DFT results

Task: estimate the WC result for trigonal Co3Si2Ge (space group P-3m1, #164).
Answer: V/N 11.1 Å3/atom